{"compound": "indium phosphide (InP)", "system": "phosphorus-site nitrogen, charge 0", "method": "r²SCAN", "Bader charge of In (mean over 4 atoms 2.2 Å from the defect's centre) [e]": 0.96, "Bader charge of P (mean over 11 atoms 4.1 Å from the defect's centre) [e]": -0.83, "Bader charge of In (mean over 4 atoms 4.9 Å from the defect's centre) [e]": 0.82}
{"compound": "Ru(0001) with one hcp-bound O atom per four top-layer Ru atoms (2×2 periodicity)", "system": "In atom (bonded to 3 C, and to 3 Ru of the surface) of intact adsorbed InMe3, coverage 0.99 per nm²", "method": "r2SCAN on r2SCAN+rVV10 geometries", "remark": "at best metastable, as a reacted form is lower", "Bader charge of In (ground state) [e]": 1.08, "Bader charge of In (with the core hole, counting its charge) [e]": 1.28, "adsorbate's gain of Bader electrons with the core hole (which overstates the charge transfer)": 0.66}
{"compound": "clean amorphous InGaZnO4 surface", "system": "surface In atom (bonded to 4 O, and to Cl of the adsorbate; 1.1 Å below the adsorbate-free surface's top heavy atom) beside intact adsorbed ZnCl2, coverage 0.86 per nm²", "method": "r2SCAN on r2SCAN+rVV10 geometries", "remark": "one small patch, and a learned potential made the glass", "Bader charge of In (ground state) [e]": 1.83, "Bader charge of In (with the core hole, counting its charge) [e]": 2.25}
{"compound": "In (single atom) / free-standing pristine 1L 1H-MoTe2", "system": "where it lands", "method": "r2SCAN+rVV10", "Bader charge of In [e]": 0.55, "Hirshfeld moment of In [μB]": 0.03, "net spin moment [μB]": 1, "shortest In-Te distance [Å]": 3.14}
{"compound": "bixbyite In2O3", "space_group": "Ia-3", "system": "Ga on In's site next to interstitial O, charge +2, on the In site with 6 O at 2.13 to 2.23 Å, atom: In with 6 O at 2.10 to 2.59 Å, 3.5 Å from the defect", "method": "r²SCAN", "Bader charge of In (ground state) [e]": 1.93, "change in the Bader charge of In (from the perfect crystal) [e]": -0.01}
{"compound": "CuAu-type In0.5Ga0.5As", "system": "arsenic-site oxygen, In and Ga in alternate (001) planes (the real alloy is mostly random), charge +1, atom: In with 1 O at 2.22 Å and 3 As at 2.62 to 2.68 Å, 2.2 Å from the defect", "method": "r²SCAN", "Bader charge of In (ground state) [e]": 0.92, "change in the Bader charge of In (from the perfect crystal) [e]": 0.21}
{"compound": "cubic germanium (Ge)", "space_group": "Fd-3m, #227", "system": "In_Ge at the (111) extrinsic stacking fault, charge 0, with its carrier, as in a heavily doped crystal", "method": "r2SCAN (VASP)", "Bader charge of In (on the site nearest the fault plane) [e]": 0.4, "shortest In-Ge distance (on the site nearest the fault plane) [Å]": 2.553, "displacement of In off its site (on the site nearest the fault plane) [Å]": 0.00, "Bader charge of In (far from the fault) [e]": 0.4, "shortest In-Ge distance (far from the fault) [Å]": 2.562, "displacement of In off its site (far from the fault) [Å]": 0.00}
{"compound": "one excess In atom in amorphous carbon hydrogenated to 36 at.% H", "system": "charge +1, mean over cells' lowest sites", "method": "r²SCAN", "remark": "the glass is a bond-switching model", "Bader charge of In [e]": 0.72, "net spin moment [μB]": 0}
{"compound": "(0001) face of wurtzite-structure ZnO after hydroxylation, carrying 5.6 OH bridges per nm²", "system": "In atom (in CH4InO; bonded to O and C, and to 2 O of the surface) of the adsorbed product of the step O-InMe2* + H2O → O-InMe(OH)* + CH4 (earlier: InMe3 binds at O-H and loses Me as CH4), coverage 0.92 per nm²", "method": "r2SCAN on r2SCAN+rVV10 geometries", "remark": "the slab has an unscreened polarization field; the product may have lower forms", "Bader charge of In (ground state) [e]": 1.62, "Bader charge of In (with the core hole, counting its charge) [e]": 2.02, "adsorbate's gain of Bader electrons with the core hole (which overstates the charge transfer)": 0.34}
{"compound": "hexagonal silicon carbide (SiC)", "space_group": "P63mc, #186", "system": "In occupying the Si lattice site at a (4,4)-type quadruple Shockley fault lying in the (0001) plane, 4H polytype, Zhdanov numbers counted towards the Si face, charge -1", "method": "r2SCAN (VASP)", "Bader charge of In (on the site nearest the fault plane) [e]": 1.2, "shortest In-C distance (on the site nearest the fault plane) [Å]": 2.122, "displacement of In off its site (on the site nearest the fault plane) [Å]": 0.00, "Bader charge of In (far from the fault) [e]": 1.2, "shortest In-C distance (far from the fault) [Å]": 2.121, "displacement of In off its site (far from the fault) [Å]": 0.01}
{"compound": "free-standing pristine h-BN monolayer with one In adatom", "system": "where it lands", "method": "r2SCAN+rVV10", "Bader charge of In [e]": 0.06, "Hirshfeld moment of In [μB]": 0.81, "net spin moment [μB]": 1, "shortest In-N distance [Å]": 2.98, "shortest In-B distance [Å]": 3.27}
{"compound": "one In atom on free-standing graphene with a four-atom hole (one C and its three neighbours)", "system": "where it lands", "method": "r2SCAN+rVV10", "Bader charge of In [e]": 0.66, "Hirshfeld moment of In [μB]": 0.00, "net spin moment [μB]": 0, "shortest In-C distance [Å]": 2.61}
{"compound": "orthorhombic nickel monosilicide (NiSi)", "space_group": "Pnma, #62", "system": "indium hopping between interstitial positions, axes b < a < c", "method": "r²SCAN", "Bader charge of In (in the lowest state) [e]": 0.53, "magnetic moment of In (in the lowest state) [μB]": 0.0, "relaxation volume (in the lowest state) [Å³]": 27.4, "shortest In-Ni distance (in the lowest state) [Å]": 2.48, "shortest In-Si distance (in the lowest state) [Å]": 2.53}
{"compound": "Ag", "space_group": "Fm-3m", "system": "In on Ag's site at the intrinsic stacking fault on (111)", "method": "r2SCAN (VASP)", "Bader charge of In (on the site nearest the fault plane) [e]": 0.5, "shortest In-Ag distance (on the site nearest the fault plane) [Å]": 2.926, "displacement of In off its site (on the site nearest the fault plane) [Å]": 0.00, "Bader charge of In (far from the fault) [e]": 0.5, "shortest In-Ag distance (far from the fault) [Å]": 2.926, "displacement of In off its site (far from the fault) [Å]": 0.00}
{"compound": "dehydrated a-SiO2 (strained, exposed Si sites, 1.4 free OH nm⁻²)", "system": "In atom (in C2H6In; bonded to 2 C, and to O of the surface) of reacted InMe3 (split into C2H6In (on O) and CH3 (on Si)), coverage 0.69 per nm²", "method": "r2SCAN on r2SCAN+rVV10 geometries", "remark": "one small patch, and a learned potential made the glass; the surface is metastable, as it has a lower form; other products may be lower", "Bader charge of In (ground state) [e]": 1.34, "Bader charge of In (with the core hole, counting its charge) [e]": 1.75, "adsorbate's gain of Bader electrons with the core hole (which overstates the charge transfer)": 0.18}
{"compound": "one In atom on a substrate-free 1T-PtS2 single layer with an isolated S vacancy in the upper atomic plane of S", "system": "where it lands from below", "method": "r2SCAN+rVV10", "Bader charge of In [e]": 0.71, "Hirshfeld moment of In [μB]": 0.00, "net spin moment [μB]": 1, "shortest In-S distance [Å]": 2.86, "shortest In-Pt distance [Å]": 3.24}
{"compound": "extra In atom in borosilicate glass with four B to 15 Si", "system": "charge +3, mean over cells' lowest sites", "method": "r²SCAN", "remark": "the glass is a bond-switching model", "Bader charge of In [e]": 2.07, "net spin moment [μB]": 0}
{"compound": "one In atom on a free-standing trigonal-prismatic (1H) TaS2 monolayer missing one S atom from its upper face", "system": "where it lands from above", "method": "rev-vdW-DF2", "Bader charge of In [e]": 0.63, "Hirshfeld moment of In [μB]": 0.00, "net spin moment [μB]": 0, "shortest In-S distance [Å]": 2.97, "shortest In-Ta distance [Å]": 3.73}
{"compound": "single interstitial In atom in a-Ta2O5", "system": "charge +3, mean over cells' lowest sites", "method": "r²SCAN", "remark": "a learned potential made the glass", "Bader charge of In [e]": 2.03, "net spin moment [μB]": 0}
{"compound": "one In atom on a substrate-free 1T-TiS2 single layer with an isolated S vacancy in the upper atomic plane of S", "system": "where it lands from above", "method": "r2SCAN+rVV10", "Bader charge of In [e]": 0.70, "Hirshfeld moment of In [μB]": 0.04, "net spin moment [μB]": 3, "shortest In-S distance [Å]": 2.82}
{"compound": "an extra In atom in amorphous Ta50Si20N30", "system": "relaxed from the largest voids, mean over sites", "method": "r²SCAN", "remark": "a learned potential made the glass", "Bader charge of In (at the easiest hop's saddle) [e]": 0.08, "Bader volume of In (at the easiest hop's saddle) [Å³]": 19.3, "magnetic moment of In (at the easiest hop's saddle) [μB]": 0.0, "distance from In to its nearest atom (at the easiest hop's saddle) [Å]": 2.44}
{"compound": "one In atom on free-standing monolayer 1H-MoS2 with a vacancy of one Mo and all its six S neighbours", "system": "where it lands", "method": "r2SCAN+rVV10", "Bader charge of In [e]": -0.02, "Hirshfeld moment of In [μB]": 0.03, "net spin moment [μB]": 1, "shortest In-Mo distance [Å]": 3.01}
{"compound": "interstitial In atom in sp²-bonded a-BN", "system": "charge +3, mean over cells' lowest sites", "method": "r²SCAN", "remark": "the glass is a bond-switching model; charge or spin leaves the guest in some cells; an electronic state is unsure", "Bader charge of In [e]": 1.44, "net spin moment [μB]": 0}
{"compound": "interstitial In atom in organosilicate glass (SiCOH) with a single methyl group per Si", "system": "charge +1, mean over cells", "method": "r²SCAN", "remark": "the glass is a bond-switching model", "Bader charge of In (at the start of migration) [e]": 0.87, "net spin moment (at the start of migration) [μB]": 0, "distance from In to its nearest atom (at the start of migration) [Å]": 2.53, "strain energy of the glass (at the start of migration) [eV]": 0.56}